First-principles data

formula & space group & method & result \\
\hline
NaFeGe2O6 & C2/c & r2SCAN+U & ΔE$_{f}$ -1.9 eV/atom \\
CuC$_{4}$ONH$_{7}$Cl & No. 12 & r2SCAN+rVV10 & Cu quadrupolar coupling constant C$_{Q}$ (absolute value) 20.5 MHz; max. NQR freq. (Cu) 10.4 MHz; V$_{zz}$ at the O nucleus -3.36 ×10²¹ V/m²; η$_{Q}$(O) 0.28; O quadrupolar coupling constant C$_{Q}$ (absolute value) 2.08 MHz; max. NQR freq. (O) 0.614 MHz \\